DFT results

crystal; symmetry; system; functional; remark; result; experimental value
La2Ni4CoSi3; P-4m2; -; MS1; -; "electronic DOS in a window of about ±0.2 eV centered on the Fermi energy 0.734 states/eV per atom; degree of spin polarisation around EF -5.48 %; maximum local spin moment 1.851 Bohr magnetons"; -
Ba3Mg6Pt3Ag2Au; Fmm2; +1.5% biaxial strain in the (010) plane; HSE06; doubtful: the average over energy may be far from the value at the Fermi level itself, and can even change the other way; electronic DOS in a window of about ±0.4 eV centered on the Fermi energy 0.374 states/eV per atom; -
Mg2AgGaTe3Se; Cm; Cm order with 50% unlike pairs; HSE06; -; theoretical energy gap 1.49 eV; -
YSi2; P6/mmm; +2% uniaxial strain along [0001], other dimensions held; LDA; -; theoretical energy gap 0.00 eV; unstrained YSi2 (phase not stated): band gap 0 eV (metallic, no gap)